With vdW-DF3-opt2, we obtain for a phosphorus-for-selenium substitution (6-fold site) in Ge2Se3 (No. 166) (1 in 21) a density of electronic states g(E) within roughly 0.4 eV on either side of the Fermi level of 0.416 states/eV per atom. With DFT-PBEsol, we obtain for UZrS2Se2 (No. 31) a density of electronic states g(E) within roughly 0.4 eV on either side of the Fermi level of 1.073 states/eV per atom, a spin polarization near E_F of 88.80 %, a largest atomic spin magnetic moment of 1.721 μB and an excess enthalpy over a mechanical mixture of Pnma USSe and Pnma ZrSSe of 37.73 meV/atom. With optB86b-vdW, we obtain for NiPt3Si4 (Pm) a density of electronic states g(E) within roughly 0.4 eV on either side of the Fermi level of 0.276 states/eV per atom. Calculations on neutral antisite germanium on the tin sublattice (next to 2 C) in Sn2Si6C5Ge3 (No. 6) (32-atom cell) with DFT (LDA) yield a density of electronic states g(E) within roughly 0.4 eV on either side of the Fermi level of 0.164 states/eV per atom.